First-principles data

Mo6Nb5Ti [Immm] was studied in HISS, where its calculated electronic band gap equals 0.00 eV.